First-principles data

Crystal & Space group & Functional & Result \\
\hline
PbMnO(BO3) & Pnma & r2SCAN meta-GGA & net moment 0.57 μB per atom \\
Li$_{3}$CrO$_{4}$ & Pmn2$_{1}$ & r2SCAN meta-GGA & energy of formation -2.21 eV per atom \\